First-principles data

Compound & Space group & System & Functional & Result \\
\hline
BaCu$_2$In & R$\bar{3}$m & (11$\bar{2}$0) surface plane, 9.0 Å film & r2SCAN+SOC & N(E) within ~0.2 eV of E$_F$ 0.619 states/eV per atom \\
Al$_3$Ga$_2$PtSc$_3$ & P$\bar{6}$2m & manganese atom occupying a scandium lattice site, 1 in 9 & r2SCAN meta-GGA & ΔE$_{sub}$ 1.80 eV \\